Computed values

Q: What does DFT (r2SCAN) give for Ca3Zn2As4 [C2/m]?
A: The atomic volume is 22.2 Å³ per atom.